Calculated properties

1. CdSTe4 in Pmn21: r2SCAN+rVV10 calculated energy gap 0.00 eV